| Crystal | Space group | Method | Result |
|---|---|---|---|
| bismuth indium sulfide (Bi2In4S9) | P2_1/m | r2SCAN+rVV10 | largest phonon frequency in the Brillouin zone 365 1/cm; frequency of the highest longitudinal optical (LO) mode at the Γ point 365 1/cm; arithmetic mean of the phonon frequencies 181 1/cm; ΘD from the first moment of the phonon DOS 347 K; largest phonon band gap 0 1/cm; vibrational energy at 0 K 33.6 meV atom⁻¹ |
| YCo4B4 | P42/nmc | r²SCAN | largest phonon frequency in the Brillouin zone 819 1/cm; arithmetic mean of the phonon frequencies 354 1/cm; ΘD from the first moment of the phonon DOS 680 K; largest phonon band gap 202 1/cm; vibrational energy at 0 K 65.9 meV atom⁻¹; cV(298 K) 0.471 J/g·K |
| L12 IrMn3 | Pm-3m | r²SCAN | largest phonon frequency in the Brillouin zone 303 1/cm; arithmetic mean of the phonon frequencies 181 1/cm; ΘD from the first moment of the phonon DOS 347 K; largest phonon band gap 0 1/cm; vibrational energy at 0 K 33.6 meV atom⁻¹; cV(298 K) 0.261 J/g·K |
| molybdenum oxytrifluoride | Cm | r2SCAN+U+rVV10 | largest phonon frequency in the Brillouin zone 962 1/cm; frequency of the highest longitudinal optical (LO) mode at the Γ point 962 1/cm; arithmetic mean of the phonon frequencies 339 1/cm; ΘD from the first moment of the phonon DOS 650 K; largest phonon band gap 93 1/cm; vibrational energy at 0 K 63.0 meV atom⁻¹ |
| Th-Au compound ThAu | Cmcm | r²SCAN | largest phonon frequency in the Brillouin zone 119 1/cm |
| KPrPdO3 | C2/m | r²SCAN | largest phonon frequency in the Brillouin zone 711 1/cm; frequency of the highest longitudinal optical (LO) mode at the Γ point 711 1/cm; arithmetic mean of the phonon frequencies 266 1/cm; ΘD from the first moment of the phonon DOS 510 K; largest phonon band gap 41 1/cm; vibrational energy at 0 K 49.4 meV atom⁻¹ |
| Cu6TaNbTe8 | P-4m2 | r2SCAN+rVV10 | largest phonon frequency in the Brillouin zone 267 1/cm; frequency of the highest longitudinal optical (LO) mode at the Γ point 267 1/cm; arithmetic mean of the phonon frequencies 135 1/cm; ΘD from the first moment of the phonon DOS 260 K; largest phonon band gap 36 1/cm; vibrational energy at 0 K 25.2 meV atom⁻¹ |
| V6Ni16Si7 | Fm-3m | r²SCAN | largest phonon frequency in the Brillouin zone 493 1/cm; arithmetic mean of the phonon frequencies 241 1/cm; ΘD from the first moment of the phonon DOS 463 K; largest phonon band gap 66 1/cm; vibrational energy at 0 K 44.9 meV atom⁻¹; cV(298 K) 0.443 J/g·K |
| CuInTeS | Cc | r2SCAN+rVV10 | largest phonon frequency in the Brillouin zone 316 1/cm; frequency of the highest longitudinal optical (LO) mode at the Γ point 316 1/cm; arithmetic mean of the phonon frequencies 153 1/cm; ΘD from the first moment of the phonon DOS 293 K; largest phonon band gap 83 1/cm; vibrational energy at 0 K 28.4 meV atom⁻¹ |
| B6Ba7O18Pd | R-3 | r²SCAN | largest phonon frequency in the Brillouin zone 1340 1/cm; frequency of the highest longitudinal optical (LO) mode at the Γ point 1334 1/cm; arithmetic mean of the phonon frequencies 447 1/cm; ΘD from the first moment of the phonon DOS 857 K; largest phonon band gap 208 1/cm; vibrational energy at 0 K 83.1 meV atom⁻¹ |
| I3NaO8 | P-4 | r²SCAN | largest phonon frequency in the Brillouin zone 836 1/cm; frequency of the highest longitudinal optical (LO) mode at the Γ point 833 1/cm; arithmetic mean of the phonon frequencies 328 1/cm; ΘD from the first moment of the phonon DOS 630 K; largest phonon band gap 76 1/cm; vibrational energy at 0 K 61.1 meV atom⁻¹ |
| chalcopyrite Ga0.5Al0.5P | - | r²SCAN | largest phonon frequency in the Brillouin zone 476 1/cm; frequency of the highest longitudinal optical (LO) mode at the Γ point 476 1/cm; arithmetic mean of the phonon frequencies 280 1/cm; ΘD from the first moment of the phonon DOS 537 K; largest phonon band gap 24 1/cm; vibrational energy at 0 K 52.1 meV atom⁻¹ |